Within RPBE//rev-vdW-DF2, the elementary reaction cyclo[C(CH₃)(SiI₃)CHCHCHCH]_ads → cyclo[C(CH₃)(SiI₂)CHCHCHCH]_ads + I_ads over Si-terminated ZrSi₂(021) (axis setting c < a < b) (remark: not checked against measurements) is found to have a reaction energy with each species adsorbed separately of -0.87 eV.

An O atom (bonded to 1 Ga and 2 Zn at 1.84 to 1.91 Å) in Ga-Zn-O in the amorphous phase (Ga:Zn at. ratio 1:5) (defect-free quenched configuration #4) was studied in LAK on r2SCAN geometries (remark: such values missed their lab check; a learned potential made the glass), where its ¹⁷O NMR quadrupolar coupling parameter C_Q equals 4.88 MHz.